Computed values

monoclinic Y₄N₂S₂Se in C2/m, neutral v_N defect, 27-atom supercell, referenced to the pure elements by LAK (remark: doubtful: it includes the strain energy of another functional's geometry) => formation energy 3.89 eV